DFT results

Task: estimate the DFT (r2SCAN) result for orthorhombic MgMnVS<sub>4</sub> (Imm2).
Answer: average QTAIM charge of Mg 1.67 e, average QTAIM charge of Mn 1.37 e, average QTAIM charge of V 1.55 e and average QTAIM charge of S -1.15 e

Task: estimate the DFT (r2SCAN) result for Ba4PtAg2 (C2/m).
Answer: elastic tensor component C<sub>44</sub> 14.5 GPa, elastic tensor component C<sub>55</sub> 12.2 GPa, elastic tensor component C<sub>66</sub> 12.5 GPa, elastic tensor component C<sub>15</sub> -1.7 GPa, elastic tensor component C<sub>25</sub> 0.8 GPa and elastic tensor component C<sub>35</sub> -1.3 GPa

Q: What does DFT (r2SCAN) give for rhombohedral Ba<sub>6</sub>RhAgAu<sub>2</sub> (R3) (remark: metallic, and in good metals electrons carry most of the heat)?
A: The bulk/shear modulus ratio is 2.20, the longitudinal acoustic velocity is 2.32 km/s, the shear wave velocity is 1.23 km/s, the mean sound speed is 1.38 km/s, the T<sub>D</sub> is 117 K and the minimum lattice thermal conductivity is 0.22 W m-1 K-1.

Task: estimate the r2SCAN+rVV10 result for monoclinic K<sub>3</sub>Np<sub>2</sub>PuTe<sub>6</sub> (C2/m).
Answer: E above hull 0.0 meV per atom, cohesive energy per atom 4.06 eV/atom, theoretical density 6.04 g cm⁻³ and formation energy E<sub>f</sub> calculated with spin–orbit coupling (SOC) -1.398 eV/atom

Q: What does DFT (r2SCAN) give for rutile NbO2 (P42/mnm)?
A: The absolute value of eQV_zz/h at the oxygen nucleus is 0.814 MHz and the highest zero-field quadrupole resonance frequency of the O nuclei is 0.224 MHz.

Task: estimate the DFT (r2SCAN) result for tetragonal Nb<sub>5</sub>Ga<sub>3</sub> (I4/mcm).
Answer: orbital-resolved DOS at E<sub>F</sub> for Nb 4d (eV⁻¹ per Nb atom) 0.71, orbital-resolved DOS at E<sub>F</sub> for Ga 4s (eV⁻¹ per Ga atom) 0.016 and orbital-resolved DOS at E<sub>F</sub> for Ga 4p (eV⁻¹ per Ga atom) 0.14

Q: What does DFT (r2SCAN) give for orthorhombic LaIrAl<sub>4</sub> (Cmcm)?
A: The absorption cross section per unit volume of a small sphere in water from 400 to 700 nm is 17 μm²/μm³ and the absorption cross section per unit volume of a small sphere in water from 700 to 1350 nm is 4.5 μm²/μm³.

Task: estimate the r2SCAN+rVV10 result for tetragonal AgInGeSe<sub>4</sub> (I-4).
Answer: electron band mass 0.16 m_0

Q: What does DFT (r2SCAN) give for orthorhombic AgAu<sub>14</sub>Ge (Amm2)?
A: The average QTAIM charge of Ag is 0.26 e, the average QTAIM charge of Au is -0.05 e and the average QTAIM charge of Ge is 0.44 e.

Q: What does r2SCAN+U give for LiWP2O7 (P21)?
A: The mean Bader atomic volume of lithium is 3.5 Å³, the mean Bader atomic volume of tungsten is 13.8 Å³, the mean Bader atomic volume of phosphorus is 2.8 Å³ and the mean Bader atomic volume of oxygen is 16.2 Å³.

Q: What does DFT (r2SCAN) give for HfRhIrSn (F-43m)?
A: The DOS at E<sub>F</sub> is 0.44 per eV per atom.

Task: estimate the DFT (r2SCAN) result for the 121Sb Mössbauer spectrum of tetragonal GdSb<sub>2</sub>O<sub>4</sub>I (P4/mmm).
Answer: isomeric shift of Sb referred to InSb -6.72 mm/s, Sb Mössbauer quadrupole coupling constant e²qQ 6.75 mm/s, main component V<sub>zz</sub> of the EFG tensor at Sb -15.4 ×10²¹ V/m² and electric field gradient asymmetry η at the antimony nucleus 0.00